Calculated properties

## indium gallium selenide (InGaSe2), nanosheet
HSE06@PBE results
CBM depth below vacuum: 4.10 eV

## Al2PAs [R3m], (11-20) surface, 5.9 Å film
WC results
CBM depth below vacuum: 5.33 eV

## tetragonal TiCs2BrICl4 [No. 107], (100)-oriented surface, slab thickness = 11.1 Å
LDA results
CBM depth below vacuum: 4.99 eV

## B1 AlN, (001)-oriented surface, slab thickness = 14.2 Å
r2SCAN results
CBM depth below vacuum: 1.00 eV
measured: AlN (P63mc): electron affinity = 1.9 eV

## InAlN2 [I-42d], (110) surface, 5.0 Å film
PBE+rVV10L results
CBM depth below vacuum: 4.38 eV

## orthorhombic MgGeN2 [Pna21], (010) surface, 6.7 Å film
PBE results
CBM depth below vacuum: 3.48 eV

## scheelite-type WBaO4 [No. 88], (001)-oriented surface, slab thickness = 6.5 Å
PBE results
CBM depth below vacuum: 2.26 eV

## CsCl-type RbBr [No. 221], (110)-oriented surface, slab thickness = 8.6 Å
PBEsol results
CBM depth below vacuum: 1.58 eV

## MgCd2Zn3O6 [P31m], (10-10) surface, 15.3 Å film
r2SCAN results
CBM depth below vacuum: 4.45 eV

## GeSe, nanosheet
r2SCAN results
CBM depth below vacuum: 3.35 eV

## Zr2SSe3 [Cm], sheet, 3 layers
LDA results
remark: doubtful
CBM depth below vacuum: 5.50 eV

## MgO [Fm-3m], (001) surface, 8.5 Å film
r2SCAN results
CBM depth below vacuum: 1.33 eV
measured: MgO (Fm-3m): electron affinity = 1 eV

## brookite TiO2 [Pbca], (010) surface, 13.9 Å film
PBEsol results
CBM depth below vacuum: 5.58 eV
measured: TiO2 (phase not stated): electron affinity = 3.9 eV

## monoclinic Al4As3Sb [No. 8], (010)-oriented surface, slab thickness = 8.3 Å
HSE06@PBE results
CBM depth below vacuum: 3.90 eV

## SiO2, (001)-cut slab, ~9 Å thick, outermost O replaced by S
PBEsol results
CBM depth below vacuum: 4.18 eV

## BiScSSeTe, nanosheet
PBE results
remark: doubtful
CBM depth below vacuum: 4.89 eV

## gallium antimonide (GaSb), (110)-cut slab, ~11 Å thick, outermost Sb replaced by As
PBE results
CBM depth below vacuum: 4.27 eV

## anatase-type ZrO2, (110)-oriented surface, slab thickness = 5.7 Å
PBEsol results
CBM depth below vacuum: 2.78 eV
measured: ZrO2 (phase not stated): electron affinity = 2.5 eV

## cubic LaOF [No. 216], (110)-oriented surface, slab thickness = 8.2 Å
LDA results
CBM depth below vacuum: 1.22 eV

## rhombohedral Pb2STe [No. 166], (11-20)-oriented surface, slab thickness = 4.4 Å
r2SCAN results
CBM depth below vacuum: 3.19 eV

## SrSnO2, sheet
r2SCAN results
remark: doubtful
CBM depth below vacuum: 0.76 eV

## GeSiO4 [P-421m], (100) surface, 4.4 Å film
PBEsol results
CBM depth below vacuum: 4.18 eV

## hafnium oxide (HfO2), (001)-cut slab, ~8 Å thick, outermost Hf replaced by Si
PBEsol results
CBM depth below vacuum: 3.90 eV

## rhombohedral cadmium zinc selenide (CdZn4Se5) [No. 160], (11-20)-oriented surface, slab thickness = 4.0 Å
PBEsol results
CBM depth below vacuum: 3.54 eV

## B1 PbSe, (001)-oriented surface, slab thickness = 12.2 Å
HSE03 results
CBM depth below vacuum: 3.39 eV
measured: PbSe (Fm-3m): electron affinity = 4.2 eV

## BN, Si substituting for B in a sheet, 1 in 16
LDA results
remark: doubtful
CBM depth below vacuum: 3.47 eV

## Zn5S3Se2 [C2], (100) surface, 17.3 Å film
LDA results
CBM depth below vacuum: 4.50 eV

## β-RuP4 [No. 2], (001)-oriented surface, slab thickness = 11.7 Å
PBE results
CBM depth below vacuum: 4.71 eV

## MoW2TeS2Se3, nanosheet
r2SCAN results
remark: doubtful
CBM depth below vacuum: 4.03 eV

## β-V2Mn2O7, (010)-oriented surface, slab thickness = 12.8 Å
LDA results
CBM depth below vacuum: 4.70 eV
measured: V2Mn2O7 (phase not stated): electron affinity = 3.9 eV (intrinsically n-doped film, UPS and optical gap)

## rhombohedral tin telluride (SnTe) [No. 166], nanosheet, 2 ML
LDA results
CBM depth below vacuum: 4.13 eV
measured: SnTe (Fm-3m): electron affinity = 4.2 eV (8e+20 carriers per cm³, from Al-Al2O3-SnTe junction, tunnelling)

## tungsten sulfide (WS2), nanosheet
MS2 results
CBM depth below vacuum: 3.85 eV